First-principles data

formula & functional & remark & result \\
\hline
interface of AlSb with HgxZn1−xTe (x = 0.0625) grown on AlSb(110) & HSE06+SOC & - & band offset VBM(AlSb) − VBM(Hg0.0625Zn0.9375Te) 0.322 eV; calculated energy gap of AlSb 1.54 eV; calculated energy gap of Hg0.0625Zn0.9375Te 1.68 eV \\
interface of MgxZn1−xO (x = 0.125) with MgxZn1−xO (x = 0.375) grown on Mg0.375Zn0.625O(0001) & HSE06+SOC & this method failed a lab check: barrier for holes & band offset VBM(Mg0.125Zn0.875O) − VBM(Mg0.375Zn0.625O) 0.235 eV \\
β-Al1.25Ga0.75O3/β-Al0.5Ga1.5O3 on β-Al1.25Ga0.75O3(−201) & a dielectric-dependent hybrid+SOC & this method failed a lab check: barrier for holes & band offset VBM(β-Al1.25Ga0.75O3) − VBM(β-Al0.5Ga1.5O3) -0.255 eV \\
interface of CaSnO3 with KTaO3 grown on PrScO3(001) & a dielectric-dependent hybrid+SOC & - & band offset VBM(CaSnO3) − VBM(KTaO3) -0.650 eV; calculated energy gap of CaSnO3 4.61 eV; calculated energy gap of KTaO3 3.68 eV \\